Simulation summary

formula  system  method  remark  result
Sb4 supported on trimethylsilylated α-cristobalite SiO2(101) with OSiMe3 and OH surface densities of 2.4 and 2.4 nm⁻², respectively  lowest-energy 3D or upright configuration  r2SCAN+rVV10  may include a change of the surface itself  minimum intra-cluster Sb-Sb bond length 2.82 Å; shortest bond length to surface H 3.09 Å; net atomic charge summed over the cluster, Bader method 0.07 e; cluster net spin magnetic moment from Hirshfeld analysis 0.0 μB; adhesion energy relative to the free cluster frozen in its supported geometry (positive = bound) 0.44 eV
a 4-atom Sb cluster on monolayer 1T-PtSe2  lowest heaped or upright form  r2SCAN+rVV10  -  minimum intra-cluster Sb-Sb bond length 2.82 Å; shortest bond length to surface Se 3.73 Å; net atomic charge summed over the cluster, Bader method 0.11 e; cluster net spin magnetic moment from Hirshfeld analysis 0.0 μB; adhesion energy relative to the free cluster frozen in its supported geometry (positive = bound) 0.61 eV
cluster of 4 Sb atoms on Rh(111)  energetically best arrangement flat on the substrate  PBEsol  -  minimum intra-cluster Sb-Sb bond length 3.15 Å; shortest bond length to surface Rh 2.53 Å; net atomic charge summed over the cluster, Bader method 1.62 e; cluster net spin magnetic moment from Hirshfeld analysis 0.0 μB; adhesion energy relative to the free cluster frozen in its supported geometry (positive = bound) 15.32 eV
a 3-atom Sb cluster on Ir(111)  lowest heaped or upright form  r2SCAN+rVV10  -  minimum intra-cluster Sb-Sb bond length 2.76 Å; shortest bond length to surface Ir 2.60 Å; net atomic charge summed over the cluster, Bader method 0.92 e; cluster net spin magnetic moment from Hirshfeld analysis 0.0 μB; adhesion energy relative to the free cluster frozen in its supported geometry (positive = bound) 6.40 eV